r²SCAN predicts that tetragonal Cu5NiPd4 (No. 123) has an intensity reflection coefficient at 450 nm of 57 %, an intensity reflection coefficient at 550 nm of 62 %, an intensity reflection coefficient at 633 nm of 65 % and an intensity reflection coefficient at 650 nm of 65 %. r²SCAN gives orthorhombic CoNi (No. 51) an intensity reflection coefficient at 450 nm of 67 %, an intensity reflection coefficient at 550 nm of 70 %, an intensity reflection coefficient at 633 nm of 71 % and an intensity reflection coefficient at 650 nm of 71 %. r²SCAN predicts that orthorhombic In4PtYb (No. 63) has an intensity reflection coefficient at 450 nm of 64 %, an intensity reflection coefficient at 550 nm of 65 %, an intensity reflection coefficient at 633 nm of 63 % and an intensity reflection coefficient at 650 nm of 63 %. r²SCAN gives CaZn3 (R-3m) an intensity reflection coefficient at 450 nm of 58 %, an intensity reflection coefficient at 550 nm of 74 %, an intensity reflection coefficient at 633 nm of 78 % and an intensity reflection coefficient at 650 nm of 78 %. r²SCAN predicts that cubic CaLaMgSn (No. 216) has an intensity reflection coefficient at 450 nm of 64 %, an intensity reflection coefficient at 550 nm of 56 %, an intensity reflection coefficient at 633 nm of 48 % and an intensity reflection coefficient at 650 nm of 48 %. r²SCAN gives monoclinic Au6Ga2Y (No. 12) an intensity reflection coefficient at 450 nm of 61 %, an intensity reflection coefficient at 550 nm of 66 %, an intensity reflection coefficient at 633 nm of 69 % and an intensity reflection coefficient at 650 nm of 69 %. r²SCAN gives tetragonal AlBaGe2Zn (No. 119) an intensity reflection coefficient at 450 nm of 51 %, an intensity reflection coefficient at 550 nm of 45 %, an intensity reflection coefficient at 633 nm of 41 % and an intensity reflection coefficient at 650 nm of 41 %. r²SCAN predicts that Mn3AlC (Pm-3m) has an intensity reflection coefficient at 450 nm of 45 %, an intensity reflection coefficient at 550 nm of 49 %, an intensity reflection coefficient at 633 nm of 51 % and an intensity reflection coefficient at 650 nm of 52 %.